Calculated properties

| crystal | space group | case | theory | mean NN distance [Å] | minimum first-shell coordination distance d_min of Se [Å] | longest Se–neighbour distance in the first coordination sphere [Å] |
|---|---|---|---|---|---|---|
| ordered MgS0.25Se0.75 | No. 6 | -3.6% uniaxial strain along [001], other dimensions held | DFT (PBEsol) | 2.478 | 2.519 | 2.555 |